r²SCAN+rVV10 gives the etch step (*Si)3SiF + HF(g) → (*Si)2SiF2 + *SiH (HF breaking the Si-Si back bond) on (111) surface of silicon with one F atop every top-layer Si atom (A = 1.15 nm² per surface cell) a Si-F separation at the saddle point (bond formed in the reaction) of 1.83 Å, a Si-H separation at the saddle point (bond formed in the reaction) of 1.86 Å, a fluorine-hydrogen distance in the transition-state geometry, for the bond that breaks of 1.09 Å, a Si···Si separation in the transition state, a bond that is broken of 2.82 Å and a lower bound on the barrier's imaginary frequency along the reaction coordinate at the transition state of 673 1/cm.